Calculated properties

Within DFT-r2SCAN, an In atom (bonded to 4 O; 3.90 Å from the defect) at interstitial H (charge -1; as H on metal; nearest metals Ga at 1.6 Å, Zn at 2.1 Å, Ga at 3.2 Å, Zn at 3.4 Å and In at 3.7 Å) in a-InGaZnO4 at a low density of 4.75 g/cm³ (remark: not checked against measurements; a learned potential made the glass; usually not the lowest form at this charge; without the cell's charged background, about 0.2 eV higher per unit of positive charge; with the core hole its sign may differ) is found to have an initial-state In 1s binding-energy shift (relative to its element's mean in the defect-free film) of -0.07 eV and an initial-state In 1s binding-energy shift (relative to the same atom without the defect) of -0.12 eV. a Pt(111)/a-Al2O3/Pt(111) stack was studied in DFT-r2SCAN (remark: one small model of the interface), where its number of Bader electrons gained by the electrode per interface area equals 1.00 per nm². Within r²SCAN + Kubo-Greenwood on PBEsol geometries, Al randomly substituted for Ir in IrAl [Pm-3m] (concentration 24% on the iridium sublattice, 11.8 per 100 sites overall, frozen ions, orientationally averaged) (remark: not checked against measurements; spin-orbit coupling, which is left out, would probably raise it; a cell changed shape, which a film might not allow) is found to have a residual resistivity of 92.8 μΩ cm and a residual resistivity per defect concentration of 7.9 μΩ cm per % of sites. the homogeneous gas reaction in which GeH4 and SiH2Cl2 swap ligands to yield GeH3Cl and SiH3Cl was studied in transition-state theory with Eckart tunneling on CCSD(T)//ωB97X-D3(BJ) (remark: not checked against measurements; its basis overbinds saddles with such heavy atoms, so the barrier is probably too low), where its log10 of the rate constant in cm³ molecule⁻¹ s⁻¹ (100 °C, high-pressure limit) equals -40.5, its log10 of the rate constant in cm³ molecule⁻¹ s⁻¹ (200 °C, high-pressure limit) equals -34.6, its log10 of the rate constant in cm³ molecule⁻¹ s⁻¹ (300 °C, high-pressure limit) equals -30.7 and its log10 of the rate constant in cm³ molecule⁻¹ s⁻¹ (400 °C, high-pressure limit) equals -27.9. An ordered monolayer of the thiol C18H38S (R-SH → RS* + ½ H2, R = octadecyl) on Au(111) (clean surface) (Γ = 4.58 molecules nm⁻², 1/cell) was studied in r²SCAN+rVV10 on rev-vdW-DF2 geometries (remark: not checked against measurements; without the metal adatoms that real thiolates bind; without the herringbone reconstruction), where its reaction energy per molecule (from the uncoated surface and the gas, negative if favourable) equals -2.11 eV. Al_Hf at the head-to-tail 90° (011) DW in o-Hf0.5Zr0.5O2 (Pca21) (a twin that exchanges b and c, by the operation (a,c,b), cations ordered in planes that alternate along a, charge -1, defect at (0, 0, 0) of the non-polar parent's cell, one defect per 75 Å² of wall) was studied in r²SCAN on r²SCAN+rVV10 geometries (remark: not checked against measurements; the periodic cell distorts the wall's potential step; uncorrected for its images' field, which can attract the wall), where its size of its energy difference between the two domains equals 0.001 eV. dissociative electron ionisation of an isolated MgFCl molecule into MgF⁺, atomic chlorine and 2 outgoing electrons was studied in r²SCAN-D4//ωB97X-D3(BJ) (remark: not checked against measurements), where its thermochemical threshold energy at 0 K equals 12.57 eV. One N2 molecule in phosphosilicate glass with one P to eight Si (modelled as Si32P4O74) (at one cell's bottleneck, in a ring of 9 Si, 1 P and 10 O atoms, centred 2.15 Å from the nearest atom of the undisturbed glass, closest contact N to O 2.56 Å, at the transition state) was studied in r²SCAN+rVV10 (remark: the glass is a bond-switching model), where its Bader charge of the molecule equals -0.03 e, its bond length in the molecule equals 1.112 Å, its largest displacement of an atom of the glass equals 0.55 Å and its strain energy of the glass equals 0.45 eV. Within r²SCAN+rVV10, Pt adatom on pristine freestanding monolayer h-BN (transition state for permeation through the layer) is found to have a deformation energy of the sheet of 9.30 eV. Within DFT-r2SCAN, an O atom (bonded to 3 In; 3.80 Å from the defect) at an O vacancy holding one H (charge -1; as H on metal; the missing O was bonded to 2 In and 1 Zn; nearest metals In at 1.6 Å, In at 1.8 Å, Zn at 2.3 Å, In at 3.2 Å and In at 3.3 Å) in amorphous In-Zn oxide (In:Zn = 1:1) (remark: not checked against measurements; a learned potential made the glass; the structure isn't a minimum in HSE06; it may ionize in a larger cell; metals trap two of the electrons, and in HSE06 such forms are almost never as stable as charge +1; without the cell's charged background, about 0.2 eV higher per unit of positive charge; with the core hole its sign may differ) is found to have an initial-state O 1s binding-energy shift (relative to its element's mean in the defect-free film) of -0.33 eV and an initial-state O 1s binding-energy shift (relative to the same atom without the defect) of -0.14 eV. Within HSE06-D3(BJ)//r²SCAN+rVV10, the etch step *PH + HBr(g) → Br (on 2 In) + *PH-H (HBr splitting its H-Br bond) on InP(100)-(2×2), ending in P dimers with one H each (simulation cell with a 1.39 nm² cross-section parallel to the surface) (remark: not checked against measurements) is found to have an adsorption energy before reaction (negative if bound) of -0.53 eV and a reaction energy (from the separated reactants to the product) of -1.22 eV. Within r²SCAN-D4//ωB97X-D3(BJ), the gas-phase dissociation SnCl4(thf) → SnCl3(thf) + Cl (thf: tetrahydrofuran) (remark: not checked against measurements) is found to have a bond dissociation energy at 0 K of 3.36 eV. Within transition-state theory on HSE06-D3(BJ)//r²SCAN+rVV10, MoCl5 adsorbed on a full inhibitor layer of butanethiol (bound by BuSH + OH* → C4H9S* + H2O; 2.7 per nm²), less one molecule per cell, on amorphous TiO2 surface with an OH density of 4.1 nm⁻² (cell footprint 1.46 nm²) (remark: not checked against measurements; one patch of a glass that a learned potential made; with estimated vibrations) is found to have a Arrhenius activation energy of molecular desorption (400 °C) of 1.88 eV, a log10 of the rate constant of molecular desorption in s⁻¹ (250 °C) of 0.4, a log10 of the rate constant of molecular desorption in s⁻¹ (400 °C) of 4.5 and a log10 of the rate constant of molecular desorption in s⁻¹ (550 °C) of 7.1. A Ti atom (bonded to 4 O) of gaseous tetraethoxotitanium (Ti(OEt)4) (in the isolated-molecule limit) was studied in RPBE ΔSCF on r²SCAN+rVV10 geometries (remark: its calibration, in a metal, may not carry over; less sure for a transition metal in a compound), where its core-level Ti 2p3/2 binding energy (from the vacuum level, calibrated to one measured line) equals 462.16 eV. The reaction SiH2(g) + H* → SiH3* (insertion in a surface bond) at a surface Si atom on H-covered Si(001)-2×1, strained by +1.5% in its plane (2.44 nm² cell) was studied in r²SCAN+rVV10 (remark: not checked against measurements; no saddle was found), where its activation barrier (from the start of the path) equals 0.00 eV. A suspended 0.64 nm diameter [100]-oriented nanowire of PtSi [Pnma] (12 atoms per unit cell, composition Pt6Si6) was studied in PBEsol on rescaled r²SCAN geometries (remark: not checked against measurements; partly reconstructed from the ideal cut), where its excess energy over the bulk crystal (0 K) equals 0.976 eV/atom and its excess energy per nominal surface area (0 K) equals 1.67 J/m². *CH3CH2OH + *Br → *CH3CH2O + *HBr on Mo(110) was studied in RPBE//rev-vdW-DF2 (remark: not checked against measurements), where its reaction energy (each species adsorbed separately) equals 1.08 eV. *CH3CHC(O)CCHCHC + *O → *CH3CC(O)CCHCHC + *OH on Ir(111) was studied in r²SCAN+rVV10//rev-vdW-DF2 (remark: the same calculation in rev-vdW-DF2 missed its lab check), where its activation barrier from the separately adsorbed reactants equals 1.41 eV. La_Zr in monoclinic ZrO2 (charge +1, spin 1, about C1 symmetry, nucleus: O with 3 Zr at 2.09 to 2.28 Å and 1 O at 2.29 Å, 2.29 Å from the atom with the most spin) was studied in r²SCAN on HSE06 geometries (remark: a lower, rearranged state exists), where its quadrupole coupling eQVzz/h of ¹⁷O equals -6.78 MHz and its net spin on the atom (in its Voronoi cell) equals 0.418 electrons. Within PW6B95-D3(BJ)//ωB97X-D3(BJ), the homogeneous gas reaction in which SiH3N(CH3)2 and SiH2I2 swap ligands to yield SiH3I and SiH2IN(CH3)2 (remark: not checked against measurements) is found to have an activation enthalpy at 298 K (from separated reactants, singlet path) of 42.1 kJ/mol. Within r²SCAN+rVV10, one He atom in Al3O3N with an amorphous structure (saddle point at the diffusion bottleneck in one simulation cell, ring of 5 Al + 1 N + 4 O, center 1.67 Å from the nearest unperturbed host atom, closest contact d(He–O) = 2.00 Å) (remark: a learned potential made the glass) is found to have a harmonic wavenumber of the guest with the glass held still (highest mode) of 810 cm-1 and a harmonic wavenumber of the guest with the glass held still (2nd highest mode) of 590 cm-1. An ordered alloy formed by replacing 1 out of every 8 N atoms with S in AlN [P6_3mc] (wurtzite-type, uncharged Al8N7S cell in space group P3m1, [0001] tensile loading with all other stresses relaxed to zero) was studied in DFT-r2SCAN (remark: run without spin, though a magnetic state lies lower at the highest stress), where its true tensile stress (at 1% tensile strain) equals 3.14 GPa, its true tensile stress (at 2.5% tensile strain) equals 7.88 GPa, its true tensile stress (at 5% tensile strain) equals 15.6 GPa, its true tensile stress (at 7.5% tensile strain) equals 22.6 GPa, its true tensile stress (at 10% tensile strain) equals 28.1 GPa and its true tensile stress (at 11.8% tensile strain) equals 30.4 GPa. Within HISS, an Ga3≡N• dangling bond near the Si3N4/polar GaN interfaces (0.9 Å into the GaN from interface 2, the N face, (000-1), of GaN against Si3N4, total charge 0, reaction: N-H + H′2 → N-H′ + HH′) (remark: one path at one site in one model; not checked against measurements) is found to have a reaction energy (final less initial state) of 0.67 eV. the gas-phase dissociative ionization e⁻ + Nb(NtBu)(NEt2)2 → Nb(NtBu)(NEt2)⁺ (rearranged) + NEt2 + 2 e⁻ was studied in PBE0-D3(BJ)//ωB97X-D3(BJ) (remark: not checked against measurements), where its thermochemical threshold energy at 0 K equals 9.06 eV.